compound & space group & case & functional & remark & surface energy per unit area [J m⁻²] \\
\hline
(103) tetragonal Zr4NiCu surface & I422, No. 97 & nonmagnetic calculation & r2SCAN meta-GGA & - & 1.92 \\
(116) tetragonal In2AlP3 surface & I-4m2, No. 119 & - & r2SCAN meta-GGA & - & 0.80 \\
SrCaSn & Pnma & (100) surface & r2SCAN meta-GGA & - & 0.64 \\
(100) orthorhombic Sr2CuGa3 surface & Fmmm, No. 69 & - & r2SCAN meta-GGA & - & 0.90 \\
Co3InSn2 & P6/mmm & (10-10) surface & r2SCAN+rVV10 & - & 1.64 \\
(10-13) hexagonal CaHgSn surface & P63mc, No. 186 & - & r2SCAN meta-GGA & - & 0.74 \\
(112) tetragonal MgIn2Bi surface & P4/mmm, No. 123 & - & r2SCAN+rVV10 & perhaps lowered by a distortion & 0.49 \\
Ac3Zn2Si4 & C2/m & (310) surface & r2SCAN+rVV10 & - & 1.13 \\
(100) cubic Pd7Te surface & Fm-3m, No. 225 & - & r2SCAN+rVV10 & - & 1.66 \\
(001) tetragonal Mn3Co4Sn surface & I4/mmm, No. 139 & - & r2SCAN meta-GGA & - & 1.85 \\
(010) orthorhombic AsPO5 surface & P212121, No. 19 & - & r2SCAN meta-GGA & - & 0.76 \\
(0001) rhombohedral Ti4C3Bi surface & R-3m, No. 166 & - & r2SCAN meta-GGA & - & 0.29 \\